Relaxed structures from a DFT study of O on C's site at the Frank partial of interstitial type in C (Fd-3m)

They can include metastable forms and reference structures, such as a clean host or a free molecule. Learned potentials proposed many of the starting structures, and made any amorphous part.

The defect in the dipole's cell (C623O), relaxed in r2SCAN:
624
Lattice="13.1884 -13.3421 0.0001 13.2961 13.3421 0.0001 0 0 10.0687" pbc="T T T"
C 16.676 -8.15 0.005
C 16.702 -6.622 0.03
C 12.282 -6.464 0.008
C 9.328 -6.076 0.003
C 13.759 -5.96 0.023
C 9.311 -4.509 0.028
C 13.769 -4.419 0.05
C 10.789 -3.918 0.046
C 15.316 3.924 0.046
C 12.335 4.428 0.05
C 16.796 4.513 0.027
C 12.345 5.969 0.023
C 16.779 6.079 0.002
C 13.822 6.47 0.008
C 9.402 6.64 0.031
C 9.429 8.173 0.003
C 18.184 -6.246 0.051
C 18.207 -4.682 0.067
C 19.68 -4.306 0.07
C 15.264 -3.949 0.066
C 19.718 -2.731 0.085
C 15.283 -2.383 0.097
C 10.78 -2.346 0.079
C 7.78 -1.946 0.084
C 16.782 -1.916 0.125
C 12.287 -1.817 0.087
C 12.299 -0.249 0.114
C 13.803 0.258 0.113
C 13.816 1.825 0.087
C 9.318 1.927 0.128
C 18.327 1.941 0.085
C 10.819 2.393 0.098
C 15.324 2.354 0.079
C 6.37 2.748 0.092
C 10.839 3.96 0.067
C 6.423 4.33 0.072
C 7.897 4.699 0.069
C 7.922 6.265 0.051
C 16.774 -0.296 0.191
C 9.326 0.308 0.193
C 7.852 -0.161 0.296
C 18.247 0.181 0.285
C 5.334 -0.902 1.008
C 20.785 0.885 1.019
C 3.879 -0.722 1.074
C 3.87 0.714 1.096
C 22.223 0.722 1.089
C 2.535 1.261 1.145
C 13 -12.577 1.16
C 15.851 -10.582 1.206
C 11.588 -10.531 1.192
C 13.01 -10.008 1.206
C 8.636 -8.705 1.22
C 13.015 -8.494 1.234
C 10.091 -8.073 1.232
C 14.476 -8.011 1.249
C 7.134 -6.309 1.242
C 7.115 -4.753 1.245
C 4.122 -3.137 1.191
C 21.953 -3.064 1.218
C 23.447 -2.735 1.215
C 5.551 -2.391 1.184
C 23.624 -1.248 1.2
C 24.914 1.276 1.155
C 20.571 2.386 1.198
C 4.158 3.118 1.225
C 21.986 3.136 1.196
C 18.993 4.753 1.245
C 18.973 6.311 1.242
C 11.631 8.023 1.249
C 16.017 8.076 1.232
C 13.093 8.501 1.234
C 17.473 8.706 1.219
C 13.1 10.015 1.207
C 14.522 10.537 1.191
C 14.494 12.072 1.153
C 13.112 12.585 1.163
C 17.396 -8.721 1.261
C 18.913 -6.841 1.311
C 10.072 -6.54 1.256
C 14.492 -6.488 1.276
C 15.977 -6.054 1.293
C 11.542 -5.966 1.272
C 20.412 -4.914 1.306
C 21.902 -4.582 1.257
C 15.998 -4.503 1.319
C 11.536 -4.418 1.299
C 17.486 -4.085 1.335
C 8.565 -4.039 1.29
C 13.028 -3.895 1.313
C 8.534 -2.42 1.332
C 13.034 -2.339 1.341
C 10.033 -1.832 1.348
O 22.343 -0.69 1.318
C 16.071 1.839 1.348
C 13.069 2.348 1.341
C 17.574 2.424 1.331
C 13.076 3.904 1.313
C 17.542 4.042 1.29
C 8.618 4.1 1.337
C 14.57 4.425 1.299
C 10.107 4.516 1.319
C 5.699 4.943 1.309
C 14.564 5.972 1.272
C 10.128 6.068 1.292
C 11.613 6.5 1.276
C 16.035 6.545 1.256
C 7.198 6.867 1.31
C 17.519 -2.491 1.374
C 19.02 -2.086 1.413
C 14.541 -1.841 1.357
C 14.546 -0.268 1.382
C 10.059 -0.233 1.413
C 16.042 0.242 1.411
C 11.556 0.277 1.382
C 11.561 1.851 1.358
C 7.086 2.1 1.422
C 8.582 2.505 1.376
C 18.992 -0.437 1.659
C 7.122 0.437 1.667
C 5.734 -0.067 2.158
C 20.39 0.058 2.163
C 4.639 1.049 2.344
C 13.676 -12.063 2.422
C 3.358 -2.73 2.437
C 3.254 -1.243 2.364
C 21.47 -1.038 2.438
C 1.865 -0.753 2.4
C 24.289 -0.746 2.435
C 1.858 0.757 2.406
C 24.259 0.765 2.406
C 22.867 1.257 2.373
C 22.756 2.74 2.441
C 12.459 12.07 2.436
C 13.715 -10.525 2.459
C 10.869 -10.033 2.457
C 15.158 -10.044 2.471
C 10.838 -8.53 2.485
C 15.194 -8.544 2.502
C 16.677 -8.148 2.522
C 12.287 -7.987 2.499
C 7.868 -6.745 2.5
C 16.704 -6.62 2.547
C 12.284 -6.461 2.525
C 9.329 -6.075 2.519
C 13.761 -5.958 2.54
C 9.311 -4.508 2.545
C 6.38 -4.322 2.492
C 6.323 -2.763 2.479
C 21.257 -2.503 2.477
C 4.865 2.522 2.478
C 19.787 2.768 2.481
C 19.728 4.325 2.492
C 16.795 4.513 2.544
C 21.187 5.06 2.486
C 12.346 5.969 2.54
C 16.778 6.079 2.519
C 13.823 6.469 2.525
C 9.404 6.637 2.545
C 18.24 6.748 2.5
C 13.822 7.995 2.499
C 9.432 8.167 2.518
C 18.217 8.286 2.486
C 15.271 8.537 2.485
C 10.915 8.557 2.502
C 15.244 10.041 2.456
C 10.957 10.056 2.476
C 12.403 10.533 2.464
C 18.187 -6.244 2.568
C 18.211 -4.678 2.584
C 13.77 -4.418 2.567
C 19.688 -4.308 2.586
C 10.79 -3.917 2.563
C 15.265 -3.948 2.583
C 19.738 -2.724 2.603
C 15.284 -2.382 2.614
C 10.78 -2.346 2.596
C 7.78 -1.946 2.601
C 16.786 -1.915 2.641
C 12.287 -1.816 2.604
C 12.299 -0.249 2.631
C 13.803 0.258 2.63
C 13.816 1.825 2.604
C 9.318 1.927 2.645
C 18.329 1.951 2.599
C 10.819 2.393 2.615
C 15.324 2.354 2.596
C 6.37 2.748 2.609
C 15.316 3.924 2.563
C 10.84 3.959 2.584
C 6.423 4.33 2.589
C 12.335 4.428 2.567
C 7.898 4.698 2.586
C 7.923 6.264 2.567
C 16.78 -0.299 2.704
C 9.326 0.308 2.709
C 7.852 -0.161 2.813
C 18.259 0.168 2.805
C 5.334 -0.902 3.526
C 20.782 0.913 3.532
C 3.88 -0.722 3.592
C 22.248 -0.699 3.645
C 3.87 0.714 3.614
C 22.236 0.739 3.601
C 13.005 -12.575 3.68
C 15.851 -10.582 3.724
C 11.592 -10.526 3.711
C 13.012 -10.006 3.724
C 8.635 -8.699 3.737
C 10.092 -8.069 3.75
C 4.123 -3.137 3.709
C 21.955 -3.108 3.741
C 23.453 -2.752 3.729
C 5.551 -2.391 3.701
C 23.585 -1.254 3.676
C 2.536 1.26 3.663
C 24.921 1.281 3.676
C 20.558 2.4 3.702
C 4.158 3.118 3.743
C 21.988 3.146 3.71
C 16.017 8.076 3.749
C 17.473 8.706 3.737
C 13.105 10.014 3.726
C 14.526 10.536 3.711
C 14.502 12.073 3.675
C 13.125 12.585 3.685
C 17.396 -8.722 3.778
C 13.016 -8.491 3.752
C 14.477 -8.01 3.766
C 18.912 -6.844 3.828
C 10.072 -6.538 3.774
C 14.493 -6.487 3.793
C 7.134 -6.308 3.759
C 15.978 -6.053 3.81
C 11.542 -5.964 3.789
C 20.411 -4.926 3.824
C 7.115 -4.752 3.763
C 15.999 -4.503 3.835
C 11.536 -4.417 3.816
C 8.565 -4.038 3.807
C 13.028 -3.894 3.83
C 8.534 -2.42 3.849
C 17.573 2.426 3.847
C 13.077 3.904 3.83
C 17.541 4.044 3.806
C 14.569 4.425 3.816
C 10.107 4.515 3.836
C 18.992 4.757 3.762
C 5.698 4.942 3.826
C 14.564 5.972 3.789
C 10.13 6.066 3.809
C 18.973 6.313 3.759
C 11.614 6.498 3.793
C 16.035 6.545 3.773
C 7.196 6.861 3.827
C 11.633 8.02 3.766
C 13.095 8.5 3.752
C 8.714 8.734 3.775
C 17.488 -4.084 3.852
C 17.523 -2.491 3.889
C 13.034 -2.339 3.858
C 19.021 -2.084 3.935
C 10.033 -1.832 3.866
C 14.542 -1.841 3.873
C 14.548 -0.268 3.897
C 10.059 -0.233 3.93
C 16.046 0.242 3.927
C 11.555 0.277 3.899
C 16.072 1.839 3.864
C 11.561 1.851 3.875
C 7.086 2.1 3.939
C 13.069 2.348 3.858
C 8.582 2.505 3.893
C 8.618 4.099 3.854
C 18.984 -0.423 4.179
C 7.122 0.437 4.184
C 5.734 -0.067 4.675
C 20.374 0.081 4.673
C 13.678 -12.063 4.941
C 3.255 -1.243 4.883
C 21.472 -1.038 4.856
C 1.867 -0.753 4.919
C 24.264 -0.747 4.929
C 1.859 0.757 4.925
C 24.253 0.764 4.918
C 4.639 1.048 4.862
C 22.865 1.26 4.881
C 12.444 12.072 4.942
C 13.716 -10.525 4.977
C 10.869 -10.031 4.974
C 15.158 -10.044 4.989
C 10.839 -8.528 5.003
C 15.194 -8.544 5.02
C 16.676 -8.149 5.039
C 12.288 -7.986 5.016
C 7.867 -6.744 5.018
C 12.284 -6.461 5.042
C 9.328 -6.074 5.037
C 6.38 -4.322 5.01
C 6.323 -2.763 4.997
C 3.359 -2.731 4.955
C 21.246 -2.512 4.987
C 4.865 2.521 4.995
C 22.755 2.743 4.954
C 19.784 2.772 4.995
C 19.726 4.328 5.008
C 21.187 5.062 5.003
C 16.778 6.08 5.037
C 13.823 6.469 5.043
C 18.24 6.749 5.018
C 13.822 7.994 5.017
C 9.433 8.159 5.037
C 18.217 8.286 5.004
C 15.272 8.537 5.003
C 10.916 8.553 5.019
C 15.245 10.041 4.974
C 10.956 10.052 4.99
C 12.4 10.533 4.978
C 16.703 -6.621 5.064
C 18.185 -6.247 5.085
C 13.761 -5.958 5.057
C 18.209 -4.683 5.101
C 9.311 -4.508 5.062
C 13.77 -4.418 5.084
C 19.684 -4.315 5.103
C 10.79 -3.917 5.081
C 15.265 -3.948 5.1
C 19.737 -2.734 5.121
C 15.285 -2.383 5.13
C 10.78 -2.346 5.114
C 7.78 -1.946 5.118
C 12.287 -1.816 5.121
C 12.299 -0.249 5.147
C 13.803 0.258 5.147
C 13.816 1.825 5.121
C 18.324 1.952 5.116
C 10.819 2.393 5.132
C 15.324 2.354 5.112
C 6.37 2.747 5.127
C 15.315 3.925 5.08
C 10.84 3.959 5.101
C 6.423 4.328 5.106
C 12.335 4.427 5.084
C 16.795 4.514 5.061
C 7.897 4.696 5.103
C 12.346 5.968 5.057
C 7.922 6.26 5.085
C 9.405 6.632 5.063
C 16.786 -1.916 5.158
C 16.777 -0.298 5.222
C 9.326 0.308 5.227
C 9.318 1.927 5.162
C 7.852 -0.161 5.331
C 18.252 0.171 5.326
C 5.334 -0.902 6.045
C 20.775 0.914 6.028
C 3.88 -0.722 6.111
C 22.244 -0.704 6.089
C 3.87 0.714 6.132
C 22.232 0.733 6.094
C 13.001 -12.576 6.195
C 15.851 -10.582 6.242
C 11.589 -10.528 6.227
C 13.01 -10.007 6.241
C 4.123 -3.137 6.227
C 21.951 -3.111 6.247
C 23.448 -2.751 6.237
C 5.551 -2.391 6.219
C 23.577 -1.252 6.172
C 2.535 1.26 6.182
C 24.916 1.278 6.189
C 20.557 2.399 6.214
C 21.986 3.146 6.225
C 13.101 10.015 6.242
C 14.523 10.537 6.227
C 14.494 12.073 6.19
C 13.114 12.585 6.197
C 8.635 -8.7 6.254
C 17.395 -8.723 6.295
C 13.015 -8.492 6.269
C 10.091 -8.069 6.267
C 14.476 -8.01 6.284
C 18.911 -6.846 6.345
C 10.072 -6.539 6.291
C 14.492 -6.488 6.31
C 7.134 -6.309 6.277
C 15.977 -6.054 6.327
C 11.542 -5.965 6.306
C 20.409 -4.928 6.341
C 7.115 -4.753 6.28
C 11.536 -4.417 6.333
C 8.565 -4.039 6.325
C 13.028 -3.895 6.347
C 4.158 3.117 6.26
C 13.077 3.904 6.348
C 17.54 4.044 6.324
C 14.569 4.425 6.333
C 18.991 4.757 6.28
C 5.697 4.941 6.343
C 14.564 5.972 6.307
C 10.129 6.065 6.327
C 18.973 6.312 6.277
C 11.614 6.498 6.311
C 16.035 6.545 6.291
C 7.195 6.859 6.344
C 11.632 8.02 6.284
C 16.017 8.076 6.267
C 13.093 8.501 6.269
C 8.713 8.732 6.289
C 17.473 8.706 6.255
C 15.998 -4.504 6.352
C 17.486 -4.086 6.369
C 17.52 -2.494 6.405
C 8.534 -2.42 6.367
C 13.033 -2.339 6.374
C 19.017 -2.087 6.45
C 10.033 -1.832 6.383
C 14.54 -1.841 6.39
C 14.546 -0.268 6.414
C 10.059 -0.233 6.447
C 16.041 0.241 6.443
C 11.556 0.277 6.416
C 16.07 1.84 6.381
C 11.561 1.851 6.392
C 13.069 2.348 6.375
C 17.57 2.427 6.365
C 8.582 2.504 6.41
C 8.618 4.098 6.372
C 10.107 4.515 6.354
C 7.086 2.099 6.457
C 18.982 -0.427 6.69
C 7.122 0.437 6.702
C 5.735 -0.067 7.193
C 20.377 0.072 7.161
C 21.484 -1.038 7.299
C 3.251 -1.243 7.401
C 1.86 -0.753 7.437
C 24.25 -0.749 7.44
C 1.856 0.756 7.443
C 24.244 0.76 7.43
C 4.639 1.049 7.38
C 22.854 1.251 7.388
C 13.673 -12.065 7.458
C 13.713 -10.526 7.494
C 10.865 -10.035 7.49
C 15.156 -10.045 7.506
C 10.837 -8.532 7.52
C 15.193 -8.545 7.537
C 12.286 -7.988 7.533
C 7.868 -6.746 7.536
C 6.38 -4.323 7.527
C 6.323 -2.764 7.514
C 3.357 -2.731 7.472
C 21.248 -2.507 7.484
C 4.865 2.521 7.513
C 22.75 2.735 7.468
C 19.782 2.769 7.51
C 19.726 4.325 7.525
C 21.187 5.057 7.522
C 18.24 6.747 7.536
C 13.821 7.995 7.534
C 18.217 8.285 7.521
C 15.27 8.537 7.52
C 10.913 8.557 7.536
C 15.242 10.042 7.491
C 10.95 10.056 7.504
C 12.394 10.535 7.493
C 12.432 12.072 7.457
C 16.675 -8.15 7.557
C 16.702 -6.622 7.581
C 12.283 -6.462 7.56
C 18.184 -6.247 7.602
C 9.328 -6.076 7.555
C 13.76 -5.959 7.574
C 18.208 -4.683 7.618
C 9.311 -4.509 7.58
C 13.769 -4.419 7.601
C 19.683 -4.312 7.619
C 10.789 -3.918 7.598
C 15.263 -3.949 7.617
C 19.736 -2.73 7.635
C 15.282 -2.384 7.646
C 10.78 -2.346 7.631
C 7.78 -1.946 7.636
C 12.287 -1.816 7.639
C 13.816 1.825 7.639
C 18.322 1.95 7.631
C 10.819 2.394 7.65
C 15.324 2.354 7.63
C 6.37 2.747 7.644
C 15.315 3.924 7.598
C 10.84 3.96 7.619
C 6.423 4.329 7.624
C 12.335 4.428 7.602
C 16.795 4.513 7.579
C 7.897 4.697 7.621
C 12.345 5.969 7.575
C 16.778 6.079 7.554
C 7.921 6.261 7.603
C 13.823 6.47 7.56
C 9.404 6.634 7.58
C 9.43 8.161 7.554
C 16.779 -1.919 7.674
C 16.771 -0.3 7.735
C 12.299 -0.249 7.665
C 9.326 0.308 7.744
C 13.803 0.258 7.664
C 9.318 1.927 7.679
C 7.852 -0.161 7.848
C 18.242 0.167 7.837
C 20.76 0.902 8.529
C 5.333 -0.902 8.561
C 3.879 -0.722 8.627
C 22.217 -0.712 8.568
C 3.869 0.714 8.648
C 22.217 0.715 8.6
C 12.994 -12.578 8.713
C 11.584 -10.534 8.744
C 4.122 -3.137 8.743
C 5.551 -2.391 8.736
C 23.551 -1.251 8.691
C 2.534 1.26 8.698
C 24.907 1.273 8.704
C 20.552 2.386 8.729
C 21.982 3.129 8.743
C 14.52 10.537 8.744
C 14.486 12.072 8.709
C 13.1 12.585 8.715
C 15.85 -10.582 8.758
C 13.007 -10.009 8.758
C 8.635 -8.709 8.773
C 17.395 -8.722 8.813
C 13.013 -8.495 8.786
C 10.089 -8.074 8.784
C 14.474 -8.012 8.801
C 10.071 -6.541 8.809
C 14.491 -6.49 8.828
C 7.134 -6.31 8.795
C 15.975 -6.056 8.844
C 11.541 -5.966 8.824
C 7.115 -4.753 8.798
C 8.565 -4.039 8.842
C 21.946 -3.103 8.76
C 23.438 -2.746 8.754
C 4.158 3.118 8.777
C 17.542 4.041 8.842
C 18.993 4.752 8.798
C 14.564 5.972 8.824
C 10.128 6.069 8.845
C 18.974 6.31 8.795
C 11.613 6.501 8.829
C 16.035 6.544 8.808
C 11.63 8.025 8.801
C 16.016 8.076 8.784
C 13.091 8.502 8.787
C 8.71 8.74 8.806
C 17.473 8.706 8.772
C 13.098 10.017 8.758
C 18.911 -6.845 8.862
C 20.408 -4.924 8.858
C 15.996 -4.506 8.87
C 11.535 -4.418 8.851
C 17.482 -4.088 8.886
C 13.027 -3.895 8.865
C 17.51 -2.499 8.92
C 8.534 -2.42 8.884
C 13.034 -2.339 8.892
C 10.033 -1.832 8.9
C 14.541 -1.841 8.908
C 14.546 -0.268 8.932
C 11.556 0.277 8.934
C 16.071 1.839 8.898
C 11.561 1.851 8.909
C 13.069 2.348 8.893
C 17.573 2.424 8.883
C 8.582 2.505 8.928
C 13.076 3.904 8.865
C 8.618 4.1 8.889
C 14.569 4.425 8.851
C 10.106 4.517 8.872
C 5.697 4.942 8.861
C 7.194 6.862 8.862
C 18.993 -2.085 8.964
C 10.059 -0.233 8.965
C 16.042 0.242 8.961
C 7.086 2.1 8.974
C 18.939 -0.423 9.191
C 7.122 0.437 9.218
C 21.256 -1.084 9.548
C 20.346 0.005 9.603
C 5.734 -0.067 9.709
C 3.252 -1.243 9.916
C 4.639 1.049 9.896
C 22.843 1.201 9.907
C 13.673 -12.065 9.973
C 13.713 -10.526 10.011
C 10.86 -10.047 10.009
C 15.157 -10.045 10.023
C 10.833 -8.538 10.037
C 6.38 -4.323 10.044
C 6.323 -2.763 10.031
C 3.357 -2.73 9.988
C 21.207 -2.44 9.961
C 1.862 -0.753 9.951
C 24.221 -0.744 9.966
C 1.856 0.756 9.958
C 24.241 0.754 9.952
C 4.865 2.522 10.03
C 22.742 2.711 9.994
C 19.791 2.751 10.035
C 19.73 4.318 10.046
C 21.187 5.055 10.038
C 18.217 8.285 10.038
C 15.27 8.537 10.036
C 15.242 10.041 10.008
C 10.948 10.065 10.021
C 12.392 10.535 10.012
C 12.42 12.07 9.983
C 15.193 -8.545 10.054
C 12.284 -7.991 10.05
C 7.868 -6.747 10.053
C 18.24 6.747 10.052
C 13.821 7.996 10.05
C 10.91 8.563 10.055
